Computed values

1. LaCoAl (space group P21/c, monoclinic): r2SCAN+rVV10 density of states within about 0.4 eV of the Fermi energy 0.637 states/eV per atom
2. ε-FeSi (space group P213, cubic): DFT (PBEsol) calculated energy gap between occupied and unoccupied states 0.141 eV
3. Fe8Pt (space group I4/mmm, tetragonal): DFT (PBEsol) aggregate shear-wave velocity V_S 2.918 km s⁻¹, Debye characteristic temperature from elastic data 427.8 K
4. KBiO3 (space group Pn-3), neutral K vacancy (3-fold site), 60-atom cell, from the pure elements: r2SCAN+D4 energy of formation 5.02 eV
5. PtNi3 (space group C2/m), (010) surface, 3.9 Å film: hybrid DFT (HSE06) (remark: doubtful: the cells may be in different spin or electronic states, so their differences needn't come from the stated change) density of states within about 0.2 eV of the Fermi energy 0.230 states/eV per atom, spin polarisation near the Fermi level 13.08 %, max. atomic spin moment m_s 1.286 μB
6. Pt4SSe4Te3 (space group P1), P substituting for Se (site 4 of 4), 1 in 8: PET-MAD-S 1.6 (machine-learned potential) (remark: doubtful: it includes the strain energy of another functional's geometry) substitution energy 0.40 eV
7. Ir6NiGa5, film, in (001) orientation,, ~13 Å slab cut parallel to {110} of the cubic parent structure, with Al occupying the outermost Ga sites: DFT (PBEsol) density of states within about 0.2 eV of the Fermi energy 0.644 states/eV per atom, spin polarisation near the Fermi level -8.45 %, max. atomic spin moment m_s 0.370 μB
8. Mg4Ti2SiGeN8 (space group Pm, monoclinic): DFT (r2SCAN) formation energy -1.27 eV/atom
9. Hf3ZrNi4Ga2BiSb (space group C2): DFT (PBEsol) harmonic mean of the directional hole effective masses 0.607 m₀, energy relative to the composition-weighted average of Hf3ZrNi4Ga2Sb2 and Hf3ZrNi4Ga2Bi2 in their C2 forms 1.868 meV/atom
10. PtSe2Br2, neutral Vac_Br defect in a sheet, 20-atom supercell: DFT (r2SCAN) total magnetic moment per cell 1 μB, max. atomic spin moment m_s 0.369 μB
11. LaOH (space group R-3m), neutral La vacancy, 24-atom cell, from the pure elements: PBEsol+D3 (remark: doubtful: it includes the strain energy of another functional's geometry) energy of formation 10.69 eV
12. BaMnIrAs2 (space group I-4m2, tetragonal), (100) facet, t_film = 7.9 Å: DFT (r2SCAN) (remark: not the ground state) surface energy per unit area 0.73 J m⁻²
13. Sr2Ni3 (space group Immm, orthorhombic), (100) facet, t_film = 8.4 Å: DFT (LDA) workfunction 2.89 eV
14. AgCrTiS4 (space group P2/m, monoclinic), neutral Cr_Ti defect, 28-atom simulation cell, with respect to the elemental phases: DFT (r2SCAN) energy of formation 2.18 eV
15. Sr2Sb2Te (space group I4/mmm, tetragonal): DFT (PBEsol) calculated band-gap energy 0.00 eV
16. SrAu2AgZn2 (space group P-3m1), (10-10) surface, 7.7 Å film: DFT (PBEsol) surface energy per unit area 1.12 J m⁻²